Simulation summary

With HSE06 + spin-orbit coupling, we obtain for electrons in Cd2Sn2SbP3 (C2) a thermoelectric power at 600 K and a carrier density of 1e+18 cm⁻³ of -260 μV K⁻¹ and a thermoelectric power at 600 K and a carrier density of 1e+19 cm⁻³ of -106 μV K⁻¹.
With HSE06 + spin-orbit coupling, we obtain for electron transport in MgN2Ti (Pnma) a thermoelectric power at 600 K and a carrier density of 1e+18 cm⁻³ of -588 μV K⁻¹, a thermoelectric power at 600 K and a carrier density of 1e+19 cm⁻³ of -390 μV K⁻¹, a thermoelectric power at 600 K and a carrier density of 1e+20 cm⁻³ of -199 μV K⁻¹ and a thermoelectric power at 600 K and a carrier density of 1e+21 cm⁻³ of -61 μV K⁻¹.
With HSE06 + spin-orbit coupling, we obtain for electrons in Pb2CdO2Cl2 (C2/m) a thermoelectric power at 600 K and a carrier density of 1e+18 cm⁻³ of -567 μV K⁻¹, a thermoelectric power at 600 K and a carrier density of 1e+19 cm⁻³ of -370 μV K⁻¹, a thermoelectric power at 600 K and a carrier density of 1e+20 cm⁻³ of -182 μV K⁻¹ and a thermoelectric power at 600 K and a carrier density of 1e+21 cm⁻³ of -44 μV K⁻¹.
With r2SCAN + spin-orbit coupling, we obtain for hole carriers in CdCsSe3Y (Cmcm) a thermoelectric power at 600 K and a carrier density of 1e+18 cm⁻³ of 616 μV K⁻¹, a thermoelectric power at 600 K and a carrier density of 1e+19 cm⁻³ of 419 μV K⁻¹, a thermoelectric power at 600 K and a carrier density of 1e+20 cm⁻³ of 232 μV K⁻¹ and a thermoelectric power at 600 K and a carrier density of 1e+21 cm⁻³ of 80 μV K⁻¹.
With r2SCAN + spin-orbit coupling, we obtain for electron transport in F2Pb (Fm-3m) a thermoelectric power at 600 K and a carrier density of 1e+18 cm⁻³ of -689 μV K⁻¹, a thermoelectric power at 600 K and a carrier density of 1e+19 cm⁻³ of -491 μV K⁻¹, a thermoelectric power at 600 K and a carrier density of 1e+20 cm⁻³ of -295 μV K⁻¹ and a thermoelectric power at 600 K and a carrier density of 1e+21 cm⁻³ of -119 μV K⁻¹.
With HSE06 + spin-orbit coupling, we obtain for electrons in Mg2ScO2(BO3) (Pbam) a thermoelectric power at 600 K and a carrier density of 1e+18 cm⁻³ of -718 μV K⁻¹, a thermoelectric power at 600 K and a carrier density of 1e+19 cm⁻³ of -520 μV K⁻¹, a thermoelectric power at 600 K and a carrier density of 1e+20 cm⁻³ of -324 μV K⁻¹ and a thermoelectric power at 600 K and a carrier density of 1e+21 cm⁻³ of -145 μV K⁻¹.
Calculations on holes in MgIn2SnO6 (R3) with r2SCAN + spin-orbit coupling yield a thermoelectric power at 600 K and a carrier density of 1e+18 cm⁻³ of 826 μV K⁻¹, a thermoelectric power at 600 K and a carrier density of 1e+19 cm⁻³ of 628 μV K⁻¹, a thermoelectric power at 600 K and a carrier density of 1e+20 cm⁻³ of 430 μV K⁻¹ and a thermoelectric power at 600 K and a carrier density of 1e+21 cm⁻³ of 233 μV K⁻¹.
Calculations on electron transport in P4Si2Sr3 (C2/c) with r2SCAN + spin-orbit coupling yield a thermoelectric power at 600 K and a carrier density of 1e+18 cm⁻³ of -539 μV K⁻¹, a thermoelectric power at 600 K and a carrier density of 1e+19 cm⁻³ of -343 μV K⁻¹, a thermoelectric power at 600 K and a carrier density of 1e+20 cm⁻³ of -173 μV K⁻¹ and a thermoelectric power at 600 K and a carrier density of 1e+21 cm⁻³ of -65 μV K⁻¹.
Calculations on hole carriers in BaCu2Se2 (I4/mmm) with r2SCAN + spin-orbit coupling (remark: The undoped crystal's own electrons and holes change the coefficient by 10 μV/K or more up to 10¹⁸ per cm³ at 600 K and up to 10¹⁹ at 900 K, and the second set's often at heavier doping and lower temperature too. Those values, of which some even have their sign reversed, hang on the gap, and on giving electrons and holes the same relaxation time. r2SCAN usually makes a gap too narrow. HSE06 gives these bands a gap of 1.16 eV) yield a thermoelectric power at 600 K and a carrier density of 1e+18 cm⁻³ of 491 μV K⁻¹, a thermoelectric power at 600 K and a carrier density of 1e+19 cm⁻³ of 535 μV K⁻¹, a thermoelectric power at 600 K and a carrier density of 1e+20 cm⁻³ of 345 μV K⁻¹ and a thermoelectric power at 600 K and a carrier density of 1e+21 cm⁻³ of 176 μV K⁻¹.
With r2SCAN + spin-orbit coupling, we obtain for electrons in C8H8BF2LiN2O4 (P21/m) (remark: The electrons are so heavy that they may hop rather than move in bands, which the calculation assumes) a thermoelectric power at 600 K and a carrier density of 1e+18 cm⁻³ of -768 μV K⁻¹, a thermoelectric power at 600 K and a carrier density of 1e+19 cm⁻³ of -569 μV K⁻¹, a thermoelectric power at 600 K and a carrier density of 1e+20 cm⁻³ of -370 μV K⁻¹ and a thermoelectric power at 600 K and a carrier density of 1e+21 cm⁻³ of -161 μV K⁻¹.
Calculations on electron transport in Ag3S4V (Pmn21) with r2SCAN + spin-orbit coupling (remark: The undoped crystal's own electrons and holes change the coefficient by 10 μV/K or more up to 10¹⁸ per cm³ at 600 K and up to 10¹⁹ at 900 K, and the second set's often at heavier doping and lower temperature too. Those values, of which some even have their sign reversed, hang on the gap, and on giving electrons and holes the same relaxation time. r2SCAN usually makes a gap too narrow. HSE06 gives these bands a gap of 1.38 eV) yield a thermoelectric power at 600 K and a carrier density of 1e+18 cm⁻³ of -694 μV K⁻¹, a thermoelectric power at 600 K and a carrier density of 1e+19 cm⁻³ of -565 μV K⁻¹, a thermoelectric power at 600 K and a carrier density of 1e+20 cm⁻³ of -367 μV K⁻¹ and a thermoelectric power at 600 K and a carrier density of 1e+21 cm⁻³ of -168 μV K⁻¹.
With HSE06 + spin-orbit coupling, we obtain for hole carriers in CaGa2O6Te (C2/c) a thermoelectric power at 600 K and a carrier density of 1e+18 cm⁻³ of 804 μV K⁻¹, a thermoelectric power at 600 K and a carrier density of 1e+19 cm⁻³ of 605 μV K⁻¹, a thermoelectric power at 600 K and a carrier density of 1e+20 cm⁻³ of 407 μV K⁻¹ and a thermoelectric power at 600 K and a carrier density of 1e+21 cm⁻³ of 208 μV K⁻¹.
With r2SCAN + spin-orbit coupling, we obtain for electrons in BiGa3(BO3)4 (R32) a thermoelectric power at 600 K and a carrier density of 1e+18 cm⁻³ of -771 μV K⁻¹, a thermoelectric power at 600 K and a carrier density of 1e+19 cm⁻³ of -573 μV K⁻¹, a thermoelectric power at 600 K and a carrier density of 1e+20 cm⁻³ of -374 μV K⁻¹ and a thermoelectric power at 600 K and a carrier density of 1e+21 cm⁻³ of -173 μV K⁻¹.
Calculations on electrons in RhAsO4 (I41md) with r2SCAN + spin-orbit coupling (remark: The undoped crystal's own electrons and holes change the coefficient by 10 μV/K or more up to 10¹⁸ per cm³ at 300 K, up to 10¹⁹ at 600 K and up to 10²⁰ at 900 K, and the second set's often at heavier doping and lower temperature too. Those values hang on the gap, and on giving electrons and holes the same relaxation time. r2SCAN usually makes a gap too narrow. HSE06 gives these bands a gap of 1.50 eV) yield a thermoelectric power at 600 K and a carrier density of 1e+18 cm⁻³ of -199 μV K⁻¹, a thermoelectric power at 600 K and a carrier density of 1e+19 cm⁻³ of -218 μV K⁻¹, a thermoelectric power at 600 K and a carrier density of 1e+20 cm⁻³ of -158 μV K⁻¹ and a thermoelectric power at 600 K and a carrier density of 1e+21 cm⁻³ of -44 μV K⁻¹.
With r2SCAN + spin-orbit coupling, we obtain for electrons in Ag2GeF6 (P21/c) a thermoelectric power at 600 K and a carrier density of 1e+18 cm⁻³ of -492 μV K⁻¹, a thermoelectric power at 600 K and a carrier density of 1e+19 cm⁻³ of -297 μV K⁻¹ and a thermoelectric power at 600 K and a carrier density of 1e+20 cm⁻³ of -123 μV K⁻¹.
Calculations on holes in AgHg2InS4 (Cm) with HSE06 + spin-orbit coupling yield a thermoelectric power at 600 K and a carrier density of 1e+18 cm⁻³ of 604 μV K⁻¹, a thermoelectric power at 600 K and a carrier density of 1e+19 cm⁻³ of 412 μV K⁻¹, a thermoelectric power at 600 K and a carrier density of 1e+20 cm⁻³ of 227 μV K⁻¹ and a thermoelectric power at 600 K and a carrier density of 1e+21 cm⁻³ of 91 μV K⁻¹.
With HSE06 + spin-orbit coupling, we obtain for hole carriers in CsNb3O10Sr2 (P4/mmm) a thermoelectric power at 600 K and a carrier density of 1e+18 cm⁻³ of 803 μV K⁻¹, a thermoelectric power at 600 K and a carrier density of 1e+19 cm⁻³ of 605 μV K⁻¹, a thermoelectric power at 600 K and a carrier density of 1e+20 cm⁻³ of 406 μV K⁻¹ and a thermoelectric power at 600 K and a carrier density of 1e+21 cm⁻³ of 206 μV K⁻¹.
Calculations on hole carriers in BaOSeZn (Cmcm) with r2SCAN + spin-orbit coupling yield a thermoelectric power at 600 K and a carrier density of 1e+18 cm⁻³ of 569 μV K⁻¹, a thermoelectric power at 600 K and a carrier density of 1e+19 cm⁻³ of 372 μV K⁻¹, a thermoelectric power at 600 K and a carrier density of 1e+20 cm⁻³ of 188 μV K⁻¹ and a thermoelectric power at 600 K and a carrier density of 1e+21 cm⁻³ of 65 μV K⁻¹.
With r2SCAN + spin-orbit coupling, we obtain for hole carriers in K2Se2 (P-62m) (remark: The undoped crystal's own electrons and holes change the coefficient by 10 μV/K or more up to 10¹⁹ per cm³ at 900 K, and the second set's often at heavier doping and lower temperature too. Those values, of which some even have their sign reversed, hang on the gap, and on giving electrons and holes the same relaxation time. r2SCAN usually makes a gap too narrow. HSE06 gives these bands a gap of 1.54 eV) a thermoelectric power at 600 K and a carrier density of 1e+18 cm⁻³ of 665 μV K⁻¹, a thermoelectric power at 600 K and a carrier density of 1e+19 cm⁻³ of 470 μV K⁻¹, a thermoelectric power at 600 K and a carrier density of 1e+20 cm⁻³ of 278 μV K⁻¹ and a thermoelectric power at 600 K and a carrier density of 1e+21 cm⁻³ of 124 μV K⁻¹.
With HSE06 + spin-orbit coupling, we obtain for electron transport in NaO12P3Sn2 (R-3) a thermoelectric power at 600 K and a carrier density of 1e+18 cm⁻³ of -494 μV K⁻¹, a thermoelectric power at 600 K and a carrier density of 1e+19 cm⁻³ of -299 μV K⁻¹ and a thermoelectric power at 600 K and a carrier density of 1e+20 cm⁻³ of -124 μV K⁻¹.
Calculations on hole carriers in Ca5Ga2Sb6 (Pbam) with r2SCAN + spin-orbit coupling (remark: The undoped crystal's own electrons and holes change the coefficient by 10 μV/K or more up to 10¹⁹ per cm³ at 300 K, up to 10²⁰ at 600 K and up to 10²⁰ at 900 K, and the second set's often at heavier doping and lower temperature too. Those values, of which some even have their sign reversed, hang on the gap, and on giving electrons and holes the same relaxation time. r2SCAN usually makes a gap too narrow. HSE06 gives these bands a gap of 0.30 eV) yield a thermoelectric power at 600 K and a carrier density of 1e+18 cm⁻³ of -20 μV K⁻¹, a thermoelectric power at 600 K and a carrier density of 1e+19 cm⁻³ of 18 μV K⁻¹, a thermoelectric power at 600 K and a carrier density of 1e+20 cm⁻³ of 150 μV K⁻¹ and a thermoelectric power at 600 K and a carrier density of 1e+21 cm⁻³ of 20 μV K⁻¹.
With r2SCAN + spin-orbit coupling, we obtain for electron transport in O8Sn3Sr2 (C2/m) a thermoelectric power at 600 K and a carrier density of 1e+18 cm⁻³ of -456 μV K⁻¹, a thermoelectric power at 600 K and a carrier density of 1e+19 cm⁻³ of -262 μV K⁻¹ and a thermoelectric power at 600 K and a carrier density of 1e+20 cm⁻³ of -99 μV K⁻¹.
With HSE06 + spin-orbit coupling, we obtain for hole carriers in wurtzite AlP (P63mc) a thermoelectric power at 600 K and a carrier density of 1e+18 cm⁻³ of 636 μV K⁻¹, a thermoelectric power at 600 K and a carrier density of 1e+19 cm⁻³ of 439 μV K⁻¹, a thermoelectric power at 600 K and a carrier density of 1e+20 cm⁻³ of 248 μV K⁻¹ and a thermoelectric power at 600 K and a carrier density of 1e+21 cm⁻³ of 99 μV K⁻¹.
Calculations on electrons in Li4(BH4)(NH2)3 (I213) with HSE06 + spin-orbit coupling yield a thermoelectric power at 600 K and a carrier density of 1e+18 cm⁻³ of -524 μV K⁻¹, a thermoelectric power at 600 K and a carrier density of 1e+19 cm⁻³ of -327 μV K⁻¹, a thermoelectric power at 600 K and a carrier density of 1e+20 cm⁻³ of -147 μV K⁻¹ and a thermoelectric power at 600 K and a carrier density of 1e+21 cm⁻³ of -27 μV K⁻¹.
With HSE06 + spin-orbit coupling, we obtain for electrons in SrNb2O3(PO4)2 (R-3m) a thermoelectric power at 600 K and a carrier density of 1e+18 cm⁻³ of -673 μV K⁻¹, a thermoelectric power at 600 K and a carrier density of 1e+19 cm⁻³ of -476 μV K⁻¹, a thermoelectric power at 600 K and a carrier density of 1e+20 cm⁻³ of -295 μV K⁻¹ and a thermoelectric power at 600 K and a carrier density of 1e+21 cm⁻³ of -179 μV K⁻¹.
With r2SCAN + spin-orbit coupling, we obtain for electron transport in B2C2Mg (Pnnm) a thermoelectric power at 600 K and a carrier density of 1e+18 cm⁻³ of -674 μV K⁻¹, a thermoelectric power at 600 K and a carrier density of 1e+19 cm⁻³ of -476 μV K⁻¹, a thermoelectric power at 600 K and a carrier density of 1e+20 cm⁻³ of -284 μV K⁻¹ and a thermoelectric power at 600 K and a carrier density of 1e+21 cm⁻³ of -132 μV K⁻¹.
Calculations on electron transport in chalcopyrite BeGeN2 with HSE06 + spin-orbit coupling yield a thermoelectric power at 600 K and a carrier density of 1e+18 cm⁻³ of -546 μV K⁻¹, a thermoelectric power at 600 K and a carrier density of 1e+19 cm⁻³ of -350 μV K⁻¹, a thermoelectric power at 600 K and a carrier density of 1e+20 cm⁻³ of -168 μV K⁻¹ and a thermoelectric power at 600 K and a carrier density of 1e+21 cm⁻³ of -51 μV K⁻¹.
With HSE06 + spin-orbit coupling, we obtain for holes in CdZr4(PO4)6 (R-3) a thermoelectric power at 600 K and a carrier density of 1e+18 cm⁻³ of 712 μV K⁻¹, a thermoelectric power at 600 K and a carrier density of 1e+19 cm⁻³ of 514 μV K⁻¹, a thermoelectric power at 600 K and a carrier density of 1e+20 cm⁻³ of 316 μV K⁻¹ and a thermoelectric power at 600 K and a carrier density of 1e+21 cm⁻³ of 127 μV K⁻¹.
Calculations on electrons in olivine-type CaYGaO4 (Pnma) with HSE06 + spin-orbit coupling yield a thermoelectric power at 600 K and a carrier density of 1e+18 cm⁻³ of -480 μV K⁻¹, a thermoelectric power at 600 K and a carrier density of 1e+19 cm⁻³ of -285 μV K⁻¹ and a thermoelectric power at 600 K and a carrier density of 1e+20 cm⁻³ of -116 μV K⁻¹.
With HSE06 + spin-orbit coupling, we obtain for hole carriers in GeMg2P4Sn (I-4) a thermoelectric power at 600 K and a carrier density of 1e+18 cm⁻³ of 641 μV K⁻¹, a thermoelectric power at 600 K and a carrier density of 1e+19 cm⁻³ of 445 μV K⁻¹, a thermoelectric power at 600 K and a carrier density of 1e+20 cm⁻³ of 261 μV K⁻¹ and a thermoelectric power at 600 K and a carrier density of 1e+21 cm⁻³ of 113 μV K⁻¹.
Calculations on electron transport in Rb2S3Si (C2/m) with r2SCAN + spin-orbit coupling yield a thermoelectric power at 600 K and a carrier density of 1e+18 cm⁻³ of -601 μV K⁻¹, a thermoelectric power at 600 K and a carrier density of 1e+19 cm⁻³ of -403 μV K⁻¹, a thermoelectric power at 600 K and a carrier density of 1e+20 cm⁻³ of -213 μV K⁻¹ and a thermoelectric power at 600 K and a carrier density of 1e+21 cm⁻³ of -62 μV K⁻¹.
With r2SCAN + spin-orbit coupling, we obtain for holes in BaPdO3 (P63mc) a thermoelectric power at 600 K and a carrier density of 1e+18 cm⁻³ of 817 μV K⁻¹, a thermoelectric power at 600 K and a carrier density of 1e+19 cm⁻³ of 618 μV K⁻¹, a thermoelectric power at 600 K and a carrier density of 1e+20 cm⁻³ of 420 μV K⁻¹ and a thermoelectric power at 600 K and a carrier density of 1e+21 cm⁻³ of 220 μV K⁻¹.